Computed values

C hopping along O-Si⁴⁺-O at a Si(001)/SiO2 interface, model A (around 1: Si-O-Si 118° and 132°); PET-MAD (a learned potential); energy change in the hop: -0.599 eV; migration barrier: 2.04 eV